When nickel on the tantalum site (Ni_Ta) (6-fold site) in Ta₃B₂ in No. 127 (site fraction 1/18) is calculated with DFT (PBEsol), the substitution energy is 2.92 eV.